Formula & System & Theory & Remark & Kinetic energy of the transmitted He [eV] & Share of its energy that the transmitted He keeps [%] & Exit angle of the transmitted He (from the normal) [degrees] & Scattering angle of the transmitted He (from its incident direction) [degrees] \\
\hline
dimerized Si(100) (2×1) with a single Br chemisorbed on every dimer atom & one impact of a neutral 25 eV He atom, normal incidence at 0 K, aimed 0.1 Å off the highest Si, the path missing an Br 2.1 Å above the top by 0.77 Å and a top-level Si by 0.10 Å & r2SCAN molecular dynamics & not checked against measurements; the slab is thin for this impact; one trajectory, not a mean & 16.89 & 67.6 & 37 & 37 \\